DFT results

## NaTlCl3 (R3)
r²SCAN+rVV10 results
density: 4.13 g/cm³
cohesive energy: 2.96 eV/atom

## Ba3CaOCl6 (P63mc)
r²SCAN+rVV10, for one domain at 0 K results
size of the longitudinal piezoelectric coefficient d along c: 10.9 pC/N

## BaPd2S4 (P21/m)
r²SCAN+rVV10 results
net magnetic moment: 0.00 μB/atom

## LaAu5 (P6/mmm)
DFT-r2SCAN results
density: 14.74 g/cm³
cohesive energy: 4.00 eV/atom
states at Fermi level: 0.41 per eV per atom